Compound	Space group	Theory	Computed band gap [eV]	observed
Ca2SnS4	Ama2	HSE06	3.57	Ca2SnS4 (orthorhombic): band gap 2.32 eV
BaBe2MnCl8	R-3	HSE06	5.60	-
CsCeCl4	Cmcm	HSE06	4.76	-
NaGaBr2	P4/mmm	HSE06	1.83	-
Sr3PbCl8	I4/mmm	r2SCAN+rVV10	4.76	-
C14H14O4	P-1	r2SCAN+rVV10	2.73	-
Ti2Mn2Ir2ZnAl	P-4m2	r²SCAN	0.00	-
Bi2Cu2ScO4Te2	I4/mmm	r2SCAN+rVV10	0.00	-
Ta11Al4	P2/m	r²SCAN	0.00	-
Np(SO4)2	C2/m	r²SCAN	1.23	-
NaCu2(SO4)2(OH)·H2O	Cm	HSE06	4.21	-
BaIn2SnBi2	Pmc21	r2SCAN+rVV10	0.00	-